Computed values

r²SCAN gives neutral antisite Ga on the Pd sublattice (Ga_Pd) (site 1 of 3) in La2Pd3NiGa2 in P3m1 (32-site supercell) a density of states within about 0.4 eV of the Fermi level of 0.601 states/eV per atom. r2SCAN+SOC predicts that Zr substituting for Ti in TiIrCo2 in P4/mmm (1 in 8) has a density of states within about 0.4 eV of the Fermi level of 0.995 states/eV per atom. HSE06 gives neutral antisite Sr on the In sublattice (Sr_In) in SrMgIn2Al in I-4m2 (25-site supercell) a density of states within about 0.4 eV of the Fermi level of 0.283 states/eV per atom. r2SCAN+SOC predicts that CaPtGe in P21/c has a density of states within about 0.4 eV of the Fermi level of 0.249 states/eV per atom.